At the rev-vdW-DF2 level, the reaction MoF6* + Si(CH3)3* → MoF5* + SiF(CH3)3* on Mo(110) (remark: this method missed its lab check; an adsorbed state has a lower form, perhaps behind a barrier; a lower minimum lies just before the saddle; only an estimate, as no saddle converged; further bonds break past the saddle) shows an E_a relative to separately adsorbed reactants of 0.19 eV.
According to r2SCAN+rVV10//rev-vdW-DF2, the reaction Ir(MeCp)(cod)* + O* → Ir(cod)* + cyclo[C(CH3)(O)CHCHCHCH]* on Ir(111) precovered with 5.0 O per nm² (1.61 nm² cell, cod: 1,5-cyclooctadiene) (remark: the same calculation in rev-vdW-DF2 missed its lab check on clean surfaces' barriers; the barrier may be too high, as the path starts above the reactants' lowest state; the path may rise further; only an estimate, as no saddle converged) has an E_a relative to separately adsorbed reactants of 2.34 eV.
At the RPBE//rev-vdW-DF2 level, the surface reaction CHCHCHCHCHCHO* + O* ⟶ CHCHCCHCHCHO* + OH* on the Rh(100) slab shows an E_a relative to separately adsorbed reactants of 1.54 eV.
According to RPBE//rev-vdW-DF2, the reaction Ru(C2H5)Cp(CO)2* + O* → Ru(C2H5)(CO)2* + cyclo[CH(O)CHCHCHCH]* on Ru(0001) precovered with 7.5 O per nm² (1.59 nm² cell) (remark: an adsorbed state may be short-lived; the barrier may be far too high, as the path may not begin at the reactant's lowest pose; the barrier may be too low, as DFT didn't follow the whole path; DFT didn't follow the whole path) has an E_a relative to separately adsorbed reactants of 2.85 eV.
According to RPBE//rev-vdW-DF2, the reaction N2H4* + F* → NH2NH* + HF* on Pt(111) (remark: a lower minimum lies just before the saddle; the top lies below the separated reactants or products) has an E_a relative to separately adsorbed reactants of -0.28 eV.
According to optB88-vdW//rev-vdW-DF2, Si2H6* + Br* → SiH3SiH2* + HBr* on Si-terminated tetragonal WSi2(112) at a precoverage of 6.4 Br/nm² (1.24 nm² cell) (remark: the same calculation in rev-vdW-DF2 missed its lab check on clean surfaces' barriers; the surface itself rearranges; the layer rearranges into a higher form than its reference, and a lower one may exist; the layer has a lower arrangement that the search missed) has an E_a relative to separately adsorbed reactants of 2.21 eV.
According to rev-vdW-DF2, the surface reaction AlF(ads) + H(ads) → Al(ads) + HF(ads) on Al-terminated Ni2Al3(10-11) (remark: this method missed its lab check; a lower path, on which other bonds change too, may exist) has an E_a relative to separately adsorbed reactants of 2.59 eV.
At the RPBE//rev-vdW-DF2 level, Si3H8* + F* → SiH3SiH2SiH2* + HF* over the Mo/Si-terminated (110) face of tetragonal MoSi2 (remark: an adsorbate has partly split) shows an E_a relative to separately adsorbed reactants of 1.25 eV.
At the rev-vdW-DF2 level, the reaction Zr(CH3)Cl3* + H* → ZrCl3* + CH4* on Al-terminated D023-ZrAl3(110) (remark: this method missed its lab check) shows an E_a relative to separately adsorbed reactants of 0.96 eV.
According to r2SCAN+rVV10//rev-vdW-DF2, the elementary step AlCl2(ads) + CuCl(ads) → AlCl3(ads) + Cu(ads) on η2-CuAl(001) (Al/Cu termination, axes b < c < a) (remark: the same calculation in rev-vdW-DF2 missed its lab check; the saddle is only one stage's, and another may be higher; DFT didn't follow the whole path) has an E_a relative to separately adsorbed reactants of 0.35 eV.
At the optB88-vdW//rev-vdW-DF2 level, the surface reaction Al(CH3)2(ads) + WBr5(ads) → Al(CH3)2Br(ads) + WBr4(ads) on W(110) (remark: the same calculation in rev-vdW-DF2 missed its lab check; the saddle is mainly another motion than the bond's breaking; a reactant or product has no intact minimum; further bonds break past the saddle) shows an E_a relative to separately adsorbed reactants of 0.13 eV.
At the rev-vdW-DF2 level, the reaction CuI* + H* → Cu* + HI* on Al-terminated θ-CuAl2(001) precovered with 19.2 H per nm² (1.46 nm² cell) (remark: this method missed its lab check on clean surfaces' barriers; the layer rearranges into a higher form than its reference, and a lower one may exist; the path's real top is probably higher; only an estimate, as no saddle converged) shows an E_a relative to separately adsorbed reactants of 1.77 eV.
According to r2SCAN+rVV10//rev-vdW-DF2, the Al(CH3)3 + Ti(CH3)Cl3 → Al(CH3)3Cl + Ti(CH3)Cl2 reaction with all species adsorbed on Al-terminated Al3Ti(110) (remark: the same calculation in rev-vdW-DF2 missed its lab check; the program warned about an electronic state; only an estimate, as no saddle converged; further bonds break past the saddle) has an E_a relative to separately adsorbed reactants of 1.50 eV.
According to RPBE//rev-vdW-DF2, the reaction Si3H8* + Cl* -> SiH3SiH2SiH2* + HCl* on silicon-terminated CoSi2(111) precovered with 9.0 Cl/nm² (1.12 nm² cell) (remark: the surface itself rearranges; the layer rearranges into a higher form than its reference, and a lower one may exist; the barrier may be too high, as the path starts above the reactants' lowest state; may include a further rebuilding of the surface; a lower path may have been missed; only an estimate, as no saddle converged) has an E_a relative to separately adsorbed reactants of 4.68 eV and an E_TS − E(separately adsorbed products) of 3.35 eV.
At the r2SCAN+rVV10//rev-vdW-DF2 level, the reaction Ru(acac)2(CO)2* + H* → Ru(acac)(CO)2* + Hacac* on Al/Ru-terminated RuAl(110) (Hacac: acetylacetone (enol), acac: acetylacetonate) (remark: the same calculation in rev-vdW-DF2 missed its lab check; the energy of spin polarization is rev-vdW-DF2's; the saddle is only one stage's, and another may be higher; DFT didn't follow the whole path; the slab's lower magnetic state isn't used) shows an E_a relative to separately adsorbed reactants of 2.50 eV.
At the rev-vdW-DF2 level, *Hf(NH)Br2 + *H → *Hf(NH)Br + *HBr on the mixed Hf/N-terminated HfN(100) surface (remark: this method missed its lab check; freeing the products takes more than this barrier; the path's real top is probably higher; only an estimate, as no saddle converged; a reactant or product has no intact minimum) shows an E_a relative to separately adsorbed reactants of 2.67 eV.